First-principles data

CoCuBa2N2 (space group P21/c, no. 14) by DFT (r2SCAN) => computed least direct gap 0.34 eV
Pb3In4O12 (space group R3) by hybrid DFT (HSE06) => computed least direct gap 1.31 eV
AuSbO2 (space group Ama2, no. 40) by r2SCAN+rVV10 => computed least direct gap 2.71 eV
PtCo2S3 (space group P-4m2, no. 115) by r2SCAN+rVV10 => computed least direct gap 0.79 eV
LiBe3O5B (space group P21, no. 4) by hybrid DFT (HSE06) => computed least direct gap 8.57 eV
SrCr2Te4 (space group Imma) by hybrid DFT (HSE06) => computed least direct gap 0.80 eV
NiCa6NaGe2O12 (space group R32, no. 155) by DFT (r2SCAN) => computed least direct gap 0.74 eV
Ag2Mn3P4O14 (space group P-1, no. 2) by r2SCAN+U => computed least direct gap 2.40 eV
IrLiP2 (space group P63/mmc, no. 194) by HSEsol => computed least direct gap 0.53 eV, computed band gap with spin-orbit coupling 0.10 eV, density 8.08 g/cm³, energy above competing phases 196 meV/atom
Ba2Sb2Te5 (space group P21/c, no. 14), spin-unpolarized by HSEsol => computed least direct gap 1.32 eV, density 6.03 g/cm³
B34O9S28 (space group P1, no. 1) by hybrid DFT (HSE06) => computed least direct gap 3.48 eV
Mg3O2(SeO3) (space group P-1) by r2SCAN+rVV10 => computed least direct gap 4.02 eV
Mn2F7 (space group Cmmm, no. 65) by r2SCAN+U => computed least direct gap 1.49 eV
SmRb3Sb2 (space group Pccm, no. 49) by hybrid DFT (HSE06) (remark: 4f levels left out) => computed least direct gap 1.47 eV
PdGeS3 (space group Pmma, no. 51) by hybrid DFT (HSE06) => computed least direct gap 2.12 eV
CaAc2AgAs3 (space group R3m) by hybrid DFT (HSE06) => computed least direct gap 1.54 eV